Simulation summary

the study of a defect (r2SCAN, against HSE06's band edges, with one trapped carrier's self-interaction removed) run on Bi14Mo5O36 in C2, interstitial Mg finished: defect formation energy E_f (E_F at midgap, most favorable chemical potentials) = 0.78 eV, ΔE_f of the interstitial (E_F at mid-gap, μ of the pure element) = -2.98 eV
the study of a defect (r2SCAN, against HSE06's band edges) run on tetragonal Ba3Y2O6 in I4/mmm, No. 139, iron dopant on an yttrium site finished: defect formation energy E_f (E_F at midgap, most favorable chemical potentials) = 0.39 eV